Simulation summary

CsCl-type TiRu (shear strain of +6.75% between the [110] and [001] directions) was studied in DFT (PBEsol), where its spectral reflectance at 589 nm equals 58.48 %, its optical constant k at λ = 589 nm equals 3.492 and its RI at 193 nm equals 0.881.

As measured, PbTe (rock salt, Fm-3m) has a refractive index of 5.7 (300 K). cubic PbTe (Pm3̄m) was studied in OFR2, where its spectral reflectance at 589 nm equals 61.44 %, its RI at 589 nm equals 5.008, its optical constant k at λ = 589 nm equals 3.981, its RI at 193 nm equals 0.837 and its optical constant k at λ = 193 nm equals 2.039.